First-principles data

Crystal, Space group, System, Method, Result
monoclinic Pb2CGe, "Cm, no. 8", -, r2SCAN+D3(BJ), "near-Fermi-level density of states (DOS, window half-width ≈ 0.2 eV) 0.166 states/eV per atom"
trigonal Ga2NAs, "P3m1, no. 156", -, MACE-MPA-0+D3(BJ) (machine-learned potential), volume 17 A^3/atom
trigonal ordered Ge0.75Si0.25, "P3m1, no. 156", "+2.4% [1-100] uniaxial strain, lateral dimensions fixed", GGA-PBEsol, calculated band gap 0.0 eV
shandite-type Rh3Pb2Se2, -, -, DFT-LDA, "near-Fermi-level density of states (DOS, window half-width ≈ 0.2 eV) 0.473 states/eV per atom"